Simulation summary

## B16 Bi8 Ce1 Fe7 O48 [P-1, No. 2]
r2SCAN+U results
remark: the magnetic order is undecided
maximum local magnetic moment: 4.07 Bohr magnetons
net magnetization: 0.06 T
unsigned degree of spin polarisation at E<sub>F</sub>: 0.00 %

## O<sub>13</sub>Ti<sub>2</sub>V<sub>4</sub> [C2/m, #12]
r²SCAN results
remark: the magnetic order is undecided
maximum local magnetic moment: 0.57 Bohr magnetons
net magnetization: 0.10 T
energetic preference for ferromagnetism over the lowest-lying alternative ordering: 0.0 meV per magnetic atom

## Ga<sub>7</sub>Mn<sub>7</sub>Ni<sub>2</sub> [Pmm2, #25]
r²SCAN results
maximum local magnetic moment: 3.56 Bohr magnetons
net magnetization: 0.00 T
unsigned degree of spin polarisation at E<sub>F</sub>: 0.00 %
energetic preference for ferromagnetism over the lowest-lying alternative ordering: -85 meV per magnetic atom

## Be<sub>2</sub>N<sub>2</sub>Ti [P-3m1, #164]
r²SCAN results
maximum local magnetic moment: 0.57 Bohr magnetons
net magnetization: 0.00 T
unsigned degree of spin polarisation at E<sub>F</sub>: 4 %
energetic preference for ferromagnetism over the lowest-lying alternative ordering: -4.4 meV per magnetic atom

## CoNiSi<sub>2</sub> [Pmn2<sub>1</sub>, #31]
r²SCAN results
remark: the magnetic order is undecided
maximum local magnetic moment: 0.17 Bohr magnetons
net magnetization: 0.04 T
unsigned degree of spin polarisation at E<sub>F</sub>: 9 %
energetic preference for ferromagnetism over the lowest-lying alternative ordering: 1 meV per magnetic atom

## BiGdO<sub>3</sub> [P4<sub>2</sub>/m, #84]
r²SCAN results
remark: the magnetic order is undecided
maximum local magnetic moment: 6.87 Bohr magnetons
net magnetization: 0.00 T
energetic preference for ferromagnetism over the lowest-lying alternative ordering: -2 meV per magnetic atom

## Ba5Bi3O [I4/mcm]
r2SCAN+rVV10 results
maximum local magnetic moment: 0.22 Bohr magnetons
net magnetization: 0.00 T
energetic preference for ferromagnetism over the lowest-lying alternative ordering: -7 meV per magnetic atom

## MoN<sub>5</sub>Ti<sub>4</sub> [I4/mmm, #139]
r²SCAN results
maximum local magnetic moment: 0.43 Bohr magnetons
net magnetization: 0.00 T
unsigned degree of spin polarisation at E<sub>F</sub>: 0.00 %
energetic preference for ferromagnetism over the lowest-lying alternative ordering: -14 meV per magnetic atom

## Cu2VI5 [Pm]
r²SCAN results
remark: the magnetic order is undecided
maximum local magnetic moment: 2.56 Bohr magnetons
net magnetization: 0.11 T
unsigned degree of spin polarisation at E<sub>F</sub>: 45 %
energetic preference for ferromagnetism over the lowest-lying alternative ordering: 1 meV per magnetic atom

## MnO<sub>6</sub>Rb<sub>2</sub>Te [P-3m1, #164]
r2SCAN+U results
maximum local magnetic moment: 2.72 Bohr magnetons
net magnetization: 0.00 T
energetic preference for ferromagnetism over the lowest-lying alternative ordering: -7 meV per magnetic atom

## Fe<sub>4</sub>Mn<sub>3</sub>O<sub>16</sub>Zn<sub>4</sub> [Cm, #8]
r2SCAN+U results
maximum local magnetic moment: 3.97 Bohr magnetons
net magnetization: 0.00 T
energetic preference for ferromagnetism over the lowest-lying alternative ordering: -11 meV per magnetic atom

## Co<sub>13</sub>Mn<sub>8</sub>Sb<sub>8</sub> [F-43m, #216]
r²SCAN results
maximum local magnetic moment: 3.59 Bohr magnetons
net magnetization: 1.17 T
unsigned degree of spin polarisation at E<sub>F</sub>: 29 %
energetic preference for ferromagnetism over the lowest-lying alternative ordering: 65 meV per magnetic atom

## KMoO<sub>3</sub> [Pm-3m, #221]
r2SCAN+rVV10 results
remark: the magnetic order is undecided
maximum local magnetic moment: 0.07 Bohr magnetons
net magnetization: 0.03 T
unsigned degree of spin polarisation at E<sub>F</sub>: 3 %
energetic preference for ferromagnetism over the lowest-lying alternative ordering: 0.0 meV per magnetic atom

## CoFe<sub>6</sub>Pd [P4/mmm, #123]
r²SCAN results
remark: the magnetic order is undecided
maximum local magnetic moment: 3.12 Bohr magnetons
net magnetization: 2.28 T
unsigned degree of spin polarisation at E<sub>F</sub>: 63 %
energetic preference for ferromagnetism over the lowest-lying alternative ordering: 1 meV per magnetic atom

## pyrophanite (manganese(II) titanate) [R-3, #148]
r2SCAN+U results
maximum local magnetic moment: 4.15 Bohr magnetons
net magnetization: 0.00 T
energetic preference for ferromagnetism over the lowest-lying alternative ordering: -29 meV per magnetic atom
experiment: ordered moment 4.6 μB (for Mn, neutron diffraction)

## N<sub>48</sub>W<sub>31</sub> [P-31m, #162]
r²SCAN results
remark: the magnetic order is undecided
maximum local magnetic moment: 0.06 Bohr magnetons
net magnetization: 0.01 T
unsigned degree of spin polarisation at E<sub>F</sub>: 23 %
energetic preference for ferromagnetism over the lowest-lying alternative ordering: 1 meV per magnetic atom

## Ga<sub>2</sub>Ir<sub>3</sub>Mn<sub>2</sub> [Immm, #71]
r²SCAN results
maximum local magnetic moment: 3.68 Bohr magnetons
net magnetization: 0.00 T
unsigned degree of spin polarisation at E<sub>F</sub>: 0.00 %
energetic preference for ferromagnetism over the lowest-lying alternative ordering: -80 meV per magnetic atom

## Bi16MoSb15Te47I [Cm]
r2SCAN+rVV10 results
remark: the magnetic order is undecided
maximum local magnetic moment: 2.15 Bohr magnetons
net magnetization: 0.01 T
unsigned degree of spin polarisation at E<sub>F</sub>: 11 %
energetic preference for ferromagnetism over the lowest-lying alternative ordering: 0.0 meV per magnetic atom

## EuHfS<sub>3</sub> [Pnma, #62]
r²SCAN results
maximum local magnetic moment: 6.75 Bohr magnetons
net magnetization: 0.00 T
energetic preference for ferromagnetism over the lowest-lying alternative ordering: -5 meV per magnetic atom

## Al<sub>13</sub>N<sub>9</sub>O<sub>7</sub>Ti [Pm, #6]
r²SCAN results
maximum local magnetic moment: 1.22 Bohr magnetons
net magnetization: 0.00 T
energetic preference for ferromagnetism over the lowest-lying alternative ordering: -8 meV per magnetic atom

## V2SiO4 [Pnma]
r2SCAN+U results
remark: the magnetic order is undecided
maximum local magnetic moment: 2.27 Bohr magnetons
net magnetization: 0.00 T
energetic preference for ferromagnetism over the lowest-lying alternative ordering: -67 meV per magnetic atom

## GeLaN<sub>3</sub>Sc<sub>4</sub> [Cmcm, #63]
r²SCAN results
remark: the magnetic order is undecided
maximum local magnetic moment: 0.12 Bohr magnetons
net magnetization: 0.10 T
unsigned degree of spin polarisation at E<sub>F</sub>: 17 %

## AlB<sub>5</sub>Mn<sub>4</sub> [Cmcm, #63]
r²SCAN results
maximum local magnetic moment: 2.35 Bohr magnetons
net magnetization: 1.15 T
unsigned degree of spin polarisation at E<sub>F</sub>: 13 %
energetic preference for ferromagnetism over the lowest-lying alternative ordering: 5 meV per magnetic atom

## Co<sub>4</sub>Ga<sub>6</sub>K [Cmmm, #65]
r²SCAN results
maximum local magnetic moment: 1.05 Bohr magnetons
net magnetization: 0.00 T
unsigned degree of spin polarisation at E<sub>F</sub>: 0.00 %
energetic preference for ferromagnetism over the lowest-lying alternative ordering: -47 meV per magnetic atom

## K<sub>18</sub>Ni<sub>10</sub>O<sub>40</sub>Sn<sub>11</sub> [P1, #1]
r2SCAN+U results
remark: the magnetic order is undecided
maximum local magnetic moment: 1.70 Bohr magnetons
net magnetization: 0.00 T
energetic preference for ferromagnetism over the lowest-lying alternative ordering: -1 meV per magnetic atom

## MnSi2O6 [P-1]
r2SCAN+U+rVV10 results
maximum local magnetic moment: 2.49 Bohr magnetons
net magnetization: 0.00 T
energetic preference for ferromagnetism over the lowest-lying alternative ordering: -20 meV per magnetic atom

## Ce<sub>3</sub>NSb [P6<sub>3</sub>/mmc, #194]
r²SCAN results
maximum local magnetic moment: 0.95 Bohr magnetons
net magnetization: 0.00 T
unsigned degree of spin polarisation at E<sub>F</sub>: 0.00 %
energetic preference for ferromagnetism over the lowest-lying alternative ordering: -9 meV per magnetic atom

## CFe<sub>2</sub>Ga<sub>2</sub>Th [P4/mmm, #123]
r²SCAN results
remark: the magnetic order is undecided
maximum local magnetic moment: 2.13 Bohr magnetons
net magnetization: 0.54 T
unsigned degree of spin polarisation at E<sub>F</sub>: 13 %
energetic preference for ferromagnetism over the lowest-lying alternative ordering: 2 meV per magnetic atom

## Ge<sub>11</sub>LiMn<sub>11</sub>O<sub>36</sub>S [P1, #1]
HSE results
remark: the magnetic order is undecided
maximum local magnetic moment: 4.25 Bohr magnetons
net magnetization: 0.38 T
energetic preference for ferromagnetism over the lowest-lying alternative ordering: -8 meV per magnetic atom

## Al<sub>4</sub>Nb<sub>3</sub>O<sub>14</sub> [P-1, #2]
r²SCAN results
remark: the magnetic order is undecided
maximum local magnetic moment: 0.68 Bohr magnetons
net magnetization: 0.05 T
energetic preference for ferromagnetism over the lowest-lying alternative ordering: 0.0 meV per magnetic atom

## CLu<sub>2</sub>SiY [Cmcm, #63]
r²SCAN results
maximum local magnetic moment: 0.15 Bohr magnetons
net magnetization: 0.14 T
unsigned degree of spin polarisation at E<sub>F</sub>: 36 %

## Ca<sub>2</sub>O<sub>2</sub>Ru<sub>3</sub>Zr<sub>4</sub> [I4/mmm, #139]
r²SCAN results
maximum local magnetic moment: 0.28 Bohr magnetons
net magnetization: 0.00 T
unsigned degree of spin polarisation at E<sub>F</sub>: 0.00 %
energetic preference for ferromagnetism over the lowest-lying alternative ordering: -4 meV per magnetic atom